{"formula": "wurtzite AlN co-doped with B (8.33% of cation sites) and La (8.33% of cation sites)", "case": "zero external stress, random alloy modelled by one Al40B4La4N48 SQS", "xc": "r2SCAN+rVV10", "remark": "this method missed its lab check", "electromechanical coupling kt² [%]": 7.9}
{"formula": "low-density a-InGaZnO4 (ρ = 5.53 g/cm³)", "case": "O atom (bonded to 2 Ga and 1 Zn; 3.14 Å from the defect) at interstitial H (charge +1; as a hydroxyl; nearest metals Zn at 2.5 Å, Ga at 2.5 Å, Zn at 2.5 Å, Ga at 2.7 Å and Zn at 3.0 Å)", "xc": "r²SCAN", "remark": "not checked against measurements; a learned potential made the glass; without the cell's charged background, about 0.2 eV higher per unit of positive charge; with the core hole its sign may differ", "initial-state O 1s binding-energy shift (relative to its element's mean in the defect-free film) [eV]": 0.53, "initial-state O 1s binding-energy shift (relative to the same atom without the defect) [eV]": 0.19}
{"formula": "gas-phase reaction AuBr → Au + Br", "xc": "PBE0-D3(BJ)", "remark": "not checked against measurements", "bond dissociation enthalpy at 298 K [kJ/mol]": 253.7, "reaction entropy at 298 K and 1 bar [J/(mol K)]": 93}
{"formula": "reaction C2H2* → 2 CH* on Ir(111) precovered with 7.8 CH per nm²", "case": "in-plane cell area 1.03 nm²", "xc": "harmonic transition-state theory on r2SCAN+rVV10//rev-vdW-DF2", "remark": "the same calculation in rev-vdW-DF2 missed its lab check on clean surfaces' barriers; the barrier may be too high, as the path starts above the reactants' lowest state", "log10 of the forward rate constant in s⁻¹ (200 °C)": 0.7, "log10 of the forward rate constant in s⁻¹ (300 °C)": 2.8, "log10 of the forward rate constant in s⁻¹ (400 °C)": 4.4, "log10 of the backward rate constant in s⁻¹ (300 °C, per site at unit coverages)": 1.1}